First-principles data

bare Si(001)-2×1, band of the antisymmetric deformation of SiH3 bonded to Ge (2 modes per cell) at the reacting site after the step SiH4(g) → SiH3* + H* (at neighbouring atoms of two dimers in one row (bare Ge and bare Ge)), computational cell 2.4 nm² in area; rev-vdW-DF2 (remark: the product may have lower forms); harmonic wavenumber (intensity-weighted mean) 905 cm-1
alpha-quartz silicon(IV) oxide, boron–carbon complex (B_Si–C_Si), charge 0, C1 symmetry, local vibrational mode: the highest of 6, mainly a stretch of O-C; DFT-r2SCAN (remark: its lab check passed, but had no case like this); harmonic wavenumber 1785 cm-1; harmonic wavenumber (¹³C in place of ¹²C at the defect's C) 1740 cm-1; harmonic wavenumber (¹⁸O in place of ¹⁶O at an O 1.20 Å from the defect's C) 1750 cm-1